Calculated properties

α-cristobalite SiO2(101) with 4.9 single silanols per nm², reaction La-O-H* + TiCl4 → La-O-TiCl3* + HCl (next cycle's ligand exchange; following O-H* + LaCp3 → O-La(C5H5)2* + CpH and then O-La(C5H5)2* + H2O → O-La(C5H5)(OH)* + CpH and then O-La(C5H5)(OH)* + H2O → O-La(OH)2* + CpH; the grafted La is bonded to two O and two OH of the surface), 1.63 nm² cell / rev-vdW-DF2//r2SCAN+rVV10 (remark: r2SCAN+rVV10 missed its lab check on barriers; a lower path may exist; the starting surface has a lower form) / activation energy E_a measured from the adsorbed state 0.66 eV / saddle-point energy relative to the reactant asymptote -1.02 eV / reverse activation barrier E_a,r with respect to the adsorbed products 0.21 eV / overall barrier E_b (biggest climb from any state to a downstream state, up to and including desorption) 0.77 eV